## hydroxylated (101) face of α-cristobalite SiO$_2$ with 4.9 OH nm⁻² present as single silanols, band of the antisymmetric Si-C stretch of CH3 bonded to Si (mixed with the rock of CH3 bonded to Si; one mode per cell) at the reacting site before the step O-SiMe3* + ZnEt2 → O-ZnEt* + SiMe3Et (earlier: SiMe3(NMe2) binds at O-H and loses NMe2 as HNMe2), 1.6 nm² cell
r2SCAN+rVV10 results
remark: not checked against measurements; less sure, as it couples to atoms that were held
IR band intensity per simulation cell (electric field along the surface normal): 0.1 km/mol

## otherwise H-terminated Si(110), band of the symmetric Ge-H stretch of GeH3 bonded to Si (mixed with the symmetric Ge-H stretch of GeH3 bonded to Ge; one mode per cell) at the reacting site after the step Ge2H6(g) → GeH3* + GeH3* (at two bonded surface atoms (bare Si and bare Ge)), 1.3 nm² cell
PBEsol results
remark: not checked against measurements; the product may have lower forms
IR band intensity per simulation cell (electric field along the surface normal): 9.9 km/mol

## NH$_2$/NH-terminated β-Si$_3$N$_4$(0001) (6.0 NH$_2$ nm⁻², 6.0 NH nm⁻²), band of the symmetric C-H stretch of CH3 bonded to N (mixed with the C-H stretch of CH3 bonded to N; 2 modes per cell) at the reacting site after the step N-H* + Mo(NtBu)2(NMe2)2 → N-Mo(NtBu)2(NMe2)* + HNMe2, 1.5 nm² cell
PBEsol results
remark: not checked against measurements; the product may have lower forms; rough, from few k-points
integrated IR absorption intensity per cell, summed over both in-plane polarisations: 200 km/mol